DFT results

## ordered Ge0.5Si0.5O2 in C222_1, neutral antisite Ge on the Si sublattice, 24 atoms per supercell
HSE06+D3(BJ) results
calculated widest gap near the Fermi level: 5.969 eV
calculated gap between filled and empty levels: 5.969 eV